When a H interstitial defect next to a H interstitial defect in zirconium orthosilicate (I41/amd) (charge 0, atom: Zr with 8 O at 2.14 to 2.28 Å and 2 H at 2.22 Å, 2.2 Å from the defect) is calculated with r2SCAN ΔSCF (remark: such values missed their lab check, which had only other elements), the ΔBE(Zr 3d) vs. defect-free bulk is 0.15 eV, the Zr 3d BE shift due to initial-state effects, relative to the perfect lattice is 0.21 eV and the final-state contribution to the Zr 3d core-level shift relative to the perfect crystal is -0.06 eV. We ran PBEsol ΔSCF on r2SCAN geometries on Mo on Zr's site in monoclinic ZrO2 (P21/c) (charge +2, atom: Zr with 7 O at 2.04 to 2.24 Å, 4.0 Å from the defect) (remark: such values missed their lab check, which had only other elements) and found that its ΔBE(Zr 3d) vs. defect-free bulk is 0.49 eV. When a Zr atom (bonded to 7 O at 2.03 to 2.50 Å; 3.0 Å from the defect's centre; 3.6 Å into the orthorhombic Hf0.5Zr0.5O2 from the interface) at interstitial H (charge +1; 4.0 Å into the orthorhombic Hf0.5Zr0.5O2 from the interface) in a stack of orthorhombic Hf0.5Zr0.5O2(100) on amorphous SiO2 is calculated with PBEsol ΔSCF on HSE06 geometries (remark: atoms' shifts narrowly missed their lab check; one small model of the interface; the alloy is an ordered stand-in), the Zr 3d core-level shift relative to the same atom in the defect-free structure is 0.16 eV, the Zr 3d binding-energy shift excluding final-state screening, vs. the same atom with no defect is 0.18 eV and the core-hole screening contribution to the Zr 3d shift with respect to the same atom in the absence of the defect is -0.02 eV. When a H interstitial defect next to Zr replacing Si in quartz (silicon dioxide) (P3221) (charge -1, atom: Zr with 1 H at 1.92 Å and 4 O at 1.96 to 2.00 Å, part of the defect) is calculated with HSE06 ΔSCF on r2SCAN geometries (remark: such values missed their lab check, which had only other elements), the Zr 3d core-level binding energy shift relative to substitutional Zr on the Si site in charge state 0 is -1.78 eV. We ran r2SCAN ΔSCF on a native O interstitial next to a H interstitial defect in ordered Hf0.5Zr0.5O2 (Pc) (polar orthorhombic phase, Hf and Zr in alternate (001) planes, charge +1, on the O site with 2 Zr at 2.04 to 2.16 Å and 1 Hf at 2.13 Å, atom: Zr with 8 O at 2.10 to 2.34 Å, 2.1 Å from the defect) (remark: such values missed their lab check, which had only other elements) and found that its ΔBE(Zr 3d) vs. defect-free bulk is 0.16 eV, its Zr 3d BE shift due to initial-state effects, relative to the perfect lattice is 0.17 eV and its final-state contribution to the Zr 3d core-level shift relative to the perfect crystal is -0.01 eV.